BeCdGe2P4 in I-4 by diffusion Monte Carlo on cohesion (with LDA's fixed nodes) → DMC cohesive energy 3.35 eV/atom
NbRuBe4 in F-43m by the RPA on formation and cohesion (on r2SCAN's orbitals) → RPA cohesive energy 4.80 eV/atom, formation energy E_f at the RPA level -0.414 eV/atom